First-principles data

Task: estimate the DD-PBE0 on HSE06 geometries result for the Be-Mg pair (Be_B–Mg_B) in c-boron nitride (charge -1, spin 1/2, about Cs symmetry, nucleus: Mg with 4 N at 1.82 to 1.85 Å, part of the defect, 1.85 Å from the atom with the most spin) (remark: the isotropic part lacks core polarization).
Answer: A_iso(²⁵Mg) 0.78 MHz and anisotropic ²⁵Mg hyperfine coupling constant b (A∥ = a + 2b) -4.03 MHz

Task: estimate the DFT-HSE06 result for Ag substituting for Mg in B1 magnesium oxide (charge +1, spin 1, about Oh symmetry, nucleus: Mg with 6 O at 2.08 to 2.13 Å, 3.01 Å from the atom with the most spin, mean of 12 alike) (remark: the isotropic part lacks core polarization).
Answer: A_iso(²⁵Mg) 0.52 MHz and anisotropic ²⁵Mg hyperfine coupling constant b (A∥ = a + 2b) -0.09 MHz

Q: What does DD-PBE0 on HSE06 geometries give for the Mg-Ti pair (Mg_Al–Ti_Al) in wurtzite aluminum nitride (charge +1, spin 1/2, about Cs symmetry, nucleus: Mg with 4 N at 1.98 to 2.21 Å, part of the defect, 2.21 Å from the atom with the most spin) (remark: the isotropic part lacks core polarization)?
A: The A_iso(²⁵Mg) is 8.52 MHz and the anisotropic ²⁵Mg hyperfine coupling constant b (A∥ = a + 2b) is -2.08 MHz.

Task: estimate the DFT-HSE06 result for the Mg-O pair (Mg_Si–O_C) in 4H-silicon carbide (4H polytype, charge +1, spin 1/2, on the hexagonal site of C and the quasi-cubic site of Si, about C1 symmetry, nucleus: Mg with 3 C at 2.05 to 2.16 Å and 1 O at 2.09 Å, part of the defect, 2.16 Å from the atom with the most spin) (remark: the isotropic part lacks core polarization).
Answer: A_iso(²⁵Mg) 7.45 MHz and anisotropic ²⁵Mg hyperfine coupling constant b (A∥ = a + 2b) -3.58 MHz